Calculated properties

cubic Ni$_{7}$Ru (space group Fm$\bar{3}$m) by PBEsol+DMFT -> largest screened d-shell local moment in the paramagnetic phase 0.437 μB, largest instantaneous d-shell magnetic moment 1.592 μB, effective mass enhancement 1.970
ScAlO3 (space group R-3) by B1WC -> calculated direct band gap 6.161 eV
orthorhombic CuPSe (space group Pmn2$_{1}$) by optB86b-vdW -> density of states N(E) averaged over approximately E$_{F}$ ± 0.2 eV 0.412 states/eV per atom
tetragonal HfYAs (space group P4/nmm) by GGA-PBEsol (remark: without LO-TO splitting) -> top zone-centre optical mode 201 cm^-1
SnGe4 (space group R3m), at 1.5 GPa by GGA-PBEsol -> density of states N(E) averaged over approximately E$_{F}$ ± 0.2 eV 0.052 states/eV per atom
trigonal PbGe$_{8}$Si$_{3}$ (space group P3m1), pressure: 1 GPa by r²SCAN -> lowest ω$_{opt}$(Γ) (< 0 if imaginary) 33.24 cm^-1
LaRu2SiP (space group I4mm) by AM05 -> enthalpy of formation -1.0 eV per atom
tetragonal Bi$_{3}$GaHf$_{2}$ (space group P$\bar{4}$m2), biaxially strained by -4.5% in the (001) plane, cell otherwise fixed by r²SCAN -> ⟨d$_{NN}$⟩ 2.884 Å, minimum distance from Ga to its nearest neighbors 2.733 Å, longest Ga–neighbour distance in the first coordination sphere 2.973 Å
ZnHgTi2O6 (space group R3), +2.4% uniaxial strain along [0001] by AM05 -> calculated band gap 2.3 eV
monoclinic ScInCu$_{2}$O$_{4}$ (space group P2/m) by r²SCAN -> lowest ω$_{opt}$(Γ) (< 0 if imaginary) 45.17 cm^-1, κ$_{l}$,avg (300 K) 19.67 W m⁻¹ K⁻¹, isotopically pure lattice thermal conductivity κ$_{pure}$ at 300 K, averaged over x, y and z 20.06 W m⁻¹ K⁻¹
cubic AlPt$_{2}$V (space group Fm$\bar{3}$m) by HSE -> enthalpy of formation -0.9 eV per atom
triclinic Sr$_{4}$BrCl$_{3}$I$_{4}$ (space group P1) by HSE (remark: doubtful: it includes the strain energy of another functional's geometry) -> excess enthalpy over a mechanical mixture of C2/m SrBrI and C2/m SrClI 12.85 meV per atom
orthorhombic Al$_{2}$In$_{3}$P$_{3}$Sb$_{2}$ (space group Imm2) by r2SCAN+D3(BJ) -> orientationally averaged effective hole mass (harmonic average) 0.300 m0
monoclinic InAlAg$_{2}$MgSr (space group C2/m) by HSE -> calculated band gap 0.0 eV
tetragonal GeS$_{2}$ (space group I$\bar{4}$2d) by GGA-PBEsol (remark: without LO-TO splitting) -> top zone-centre optical mode 396 cm^-1
tetragonal AlAg$_{2}$BSe$_{4}$ (space group I$\bar{4}$) by r²SCAN -> mean atomic volume 22 Å³/atom
tetragonal Pb$_{4}$GeS$_{3}$Se$_{2}$ (space group I4mm) by HSE -> mean atomic volume 27 Å³/atom
rhombohedral HfZnN$_{2}$ (space group R$\bar{3}$m) by r²SCAN -> enthalpy of formation -1.1 eV per atom
orthorhombic Ru$_{4}$Sr$_{2}$Si$_{3}$Ge (space group Amm2), pressure: 2.5 GPa by GGA-PBEsol (remark: without LO-TO splitting) -> top zone-centre optical mode 414 cm^-1
SrCd2O3 (space group Cmmm) by r²SCAN (remark: doubtful: the gap is so narrow that the bands may be crossed or inverted) -> calculated band gap 0.1 eV
cubic CdSrK$_{2}$Cl$_{6}$ (space group Fm$\bar{3}$m) by optB88-vdW (remark: doubtful) -> orientationally averaged effective hole mass (harmonic average) 1.896 m0
TaO2 (space group P42/mnm), on the lattice of VO2 by HSE (remark: without LO-TO splitting) -> top zone-centre optical mode 977 cm^-1
2H-NbS$_{2}$ by r2SCAN+D3(BJ) -> lowest ω$_{opt}$(Γ) (< 0 if imaginary) 33.94 cm^-1
CsK2BiF6 (space group R3) by SevenNet-l3i5 (machine-learned potential) -> enthalpy of formation -2.7 eV per atom